Computed values

We ran GGA-PBE on CoPd (#221) (in the unit cell of CoFe) (remark: doubtful) and found that its mean Fermi velocity is 2.661 10⁵ m/s.